Q: What does r²SCAN+rVV10 with independent particles and HSE06's gap, where absorption reaches 1 per μm give for Sn3SrTe4 [P4/mmm]?
A: The absorption onset (α = 1 μm⁻¹) is 0.69 eV.

Task: estimate the r²SCAN with independent particles and HSE06's gap, where absorption reaches 1 per μm result for CdGa9Sb9Se [R3m] (remark: 0.32 eV above the gap).
Answer: absorption onset (α = 1 μm⁻¹) 1.13 eV

Task: estimate the r²SCAN with independent particles and HSE06's gap, where absorption reaches 1 per μm result for NNd3S3 [Pnma] (remark: 0.66 eV above the gap).
Answer: absorption onset (α = 1 μm⁻¹) 2.56 eV

Q: What does r²SCAN with independent particles and HSE06's gap, where absorption reaches 1 per μm give for Al8GeO14 [Pmc21] (remark: 1.36 eV above the gap)?
A: The absorption onset (α = 1 μm⁻¹) is 5.23 eV.

Task: estimate the r²SCAN with independent particles and r²SCAN0's gap, where absorption reaches 1 per μm result for La2SiO5 (lanthanum monosilicate) [P21/c] (gap: own, wavelength: 589, thickness: 500) (remark: by direct transitions alone, 0.18 eV above the indirect gap).
Answer: absorption onset (α = 1 μm⁻¹) 7.46 eV

Q: What does an independent-particle absorption spectrum (r²SCAN, shifted to HSE06's gap) give for ordered Hg0.25Cd0.75Se [P-43m]?
A: The absorption onset (α = 1 μm⁻¹) is 1.09 eV, the IPA birefringence Δn(0) in the static limit is 0.000, the polarization anisotropy of the absorption onset is 0.00 eV, the n(0) (IPA) is 2.66, the independent-particle electronic dielectric constant is 7.09 and the maximum theoretical power conversion efficiency (PCE) of a solar absorber layer 50 nm thick is 13.8 %.

Task: estimate the r²SCAN with independent particles and HSE06's gap, where absorption reaches 1 per μm result for warwickite BGaMgO4 (gap: HSE06, wavelength: 589, thickness: 500).
Answer: absorption onset (α = 1 μm⁻¹) 5.44 eV

Task: estimate the r²SCAN+U with independent particles and r²SCAN+U's gap, where absorption reaches 1 per μm result for O6Sc3V [R-3] (remark: by direct transitions alone, 0.21 eV above the indirect gap).
Answer: absorption onset (α = 1 μm⁻¹) 1.60 eV

Task: estimate the r²SCAN with independent particles and HSE06's gap, where absorption reaches 1 per μm result for CaCu2SSiTe3 [Cm] (remark: by direct transitions alone, 0.71 eV above the indirect gap).
Answer: absorption onset (α = 1 μm⁻¹) 2.47 eV

Q: What does r²SCAN with independent particles and HSE06's gap, where absorption reaches 1 per μm give for Pb3ZnNb2O9 (PZN) [Cm] (gap: HSE06, wavelength: 589, thickness: 500) (remark: by direct transitions alone, 0.53 eV above the indirect gap)?
A: The absorption onset (α = 1 μm⁻¹) is 3.99 eV.

Task: estimate the an independent-particle absorption spectrum (r²SCAN+rVV10, shifted to G0W0's gap) result for cubic antiperovskite Ca3NSb.
Answer: absorption onset (α = 1 μm⁻¹) 1.47 eV, IPA birefringence Δn(0) in the static limit 0.000, polarization anisotropy of the absorption onset 0.00 eV, n(0) (IPA) 2.75, independent-particle electronic dielectric constant 7.55 and theoretical offset of the absorption edge above Eg 0.01 eV

Task: estimate the r²SCAN+U with independent particles and r²SCAN+U's gap, where absorption reaches 1 per μm result for MgMnSiO4 [Pnma] (remark: by direct transitions alone, 1.06 eV above the indirect gap).
Answer: absorption onset (α = 1 μm⁻¹) 4.65 eV

Q: What does r²SCAN+U with independent particles and r²SCAN+U's gap, where absorption reaches 1 per μm give for CaFeO2 [P-421m] (gap: own, wavelength: 589, thickness: 500) (remark: by direct transitions alone, 0.12 eV above the indirect gap)?
A: The absorption onset (α = 1 μm⁻¹) is 2.41 eV.

Task: estimate the r²SCAN with independent particles and HSE06's gap, where absorption reaches 1 per μm result for olivine-type Mg2Se4Sn (gap: HSE06, wavelength: 532, thickness: 500).
Answer: absorption onset (α = 1 μm⁻¹) 2.42 eV

Q: What does r²SCAN+D4 with independent particles and HSE06's gap, where absorption reaches 1 per μm give for ScSbTe3 [Pnma] (remark: by direct transitions alone, 0.16 eV above the indirect gap)?
A: The absorption onset (α = 1 μm⁻¹) is 1.32 eV.

Q: What does r²SCAN+U with independent particles and r²SCAN+U's gap, where absorption reaches 1 per μm give for SnVO4 [Cmmm] (remark: by direct transitions alone, 0.14 eV above the indirect gap)?
A: The absorption onset (α = 1 μm⁻¹) is 1.29 eV.

Q: What does r²SCAN with independent particles and G0W0's gap, where absorption reaches 1 per μm give for Mg4Te3Se [P-4m2] (gap: G0W0, wavelength: 589, thickness: 10000)?
A: The absorption onset (α = 1 μm⁻¹) is 3.99 eV.

Q: What does r²SCAN with independent particles and HSE06's gap, where absorption reaches 1 per μm give for AlInTe3 [Cc] (remark: by direct transitions alone, 0.29 eV above the indirect gap)?
A: The absorption onset (α = 1 μm⁻¹) is 1.91 eV.

Q: What does r²SCAN with independent particles and HSE06's gap, where absorption reaches 1 per μm give for BaTi2O5 [Pnma] (gap: HSE06, wavelength: 589, thickness: 500) (remark: by direct transitions alone, 0.31 eV above the indirect gap)?
A: The absorption onset (α = 1 μm⁻¹) is 4.85 eV.

Q: What does r²SCAN+U with independent particles and r²SCAN+U's gap, where absorption reaches 1 per μm give for SrV2O5 [Pmmn] (gap: own, wavelength: 633, thickness: 200) (remark: by direct transitions alone, 0.09 eV above the indirect gap)?
A: The absorption onset (α = 1 μm⁻¹) is 1.77 eV.

Q: What does r²SCAN+rVV10 with independent particles and HSE06's gap, where absorption reaches 1 per μm give for SSiTe [C2/m] (remark: by direct transitions alone, 0.50 eV above the indirect gap)?
A: The absorption onset (α = 1 μm⁻¹) is 2.37 eV.

Task: estimate the r²SCAN with independent particles and HSE06's gap, where absorption reaches 1 per μm result for titanium(IV) oxide-II (gap: HSE06, wavelength: 589, thickness: 500) (remark: by direct transitions alone, 0.07 eV above the indirect gap).
Answer: absorption onset (α = 1 μm⁻¹) 4.30 eV

Q: What does r²SCAN with independent particles and HSE06's gap, where absorption reaches 1 per μm give for AlB2O6Sc [R-3] (remark: by direct transitions alone, 0.32 eV above the indirect gap)?
A: The absorption onset (α = 1 μm⁻¹) is 6.78 eV.

Q: What does r²SCAN with independent particles and HSE06's gap, where absorption reaches 1 per μm give for Cd5TeS4 [I-4]?
A: The absorption onset (α = 1 μm⁻¹) is 2.01 eV.